Simulation summary

formula; symmetry; method; result
TiV2AuN; P4/mmm; DFT (r2SCAN); density of states at the Fermi level 0.37 per eV per atom
HfZr5Ga3; P63/mcm; DFT (r2SCAN); "hafnium 5d occupation number per atom 3.0; occupied Hf 5d band center relative to the Fermi level -1.46 eV; zirconium 4d occupation number per atom 3.1; occupied Zr 4d band center relative to the Fermi level -1.47 eV; gallium 4s occupation number per atom 1.1; occupied Ga 4s band center relative to the Fermi level -6.61 eV"
Zr3TiCo8; R3m; DFT (r2SCAN); "average Bader volume per Zr atom 13.6 Å3; average Bader volume per Ti atom 10.8 Å3; average Bader volume per Co atom 14.0 Å3"
Hf2N2Se; Immm; DFT (r2SCAN); "hole mass along the a-axis 0.30 m_0; hole mass along the b-axis 0.54 m_0; effective mass of holes in the c direction 1.5 m_0"
C15H14N2O2S; P-1; r2SCAN+rVV10; "nitrogen 2p occupation number per atom 3.5; nitrogen 2p band centre (filled states only, valence band top at zero) -6.38 eV; sulfur 3p occupation number per atom 4.4; sulfur 3p band centre (filled states only, valence band top at zero) -1.64 eV"
SnSi2As4; P-42m; DFT (r2SCAN); "average Bader volume per Sn atom 24.4 Å3; average Bader volume per Si atom 16.0 Å3; average Bader volume per As atom 27.7 Å3"
Li7CrN4; P42/nmc; DFT (r2SCAN); mean Cr spin magnetic moment including the spin polarization it induces 1 μ_B
Ba2CuSbO6; I4/mmm; DFT (r2SCAN); ρλ along the worst axis 596 ×10⁻¹⁶ Ω m²